{"compound": "Hf3Ta3Sn2", "space_group": "R32, #155", "method": "DFT-r2SCAN", "remark": "doubtful", "energy of mixing from Hf3Sn and Ta3Sn in the Pm-3n structure [meV/atom]": 50.85}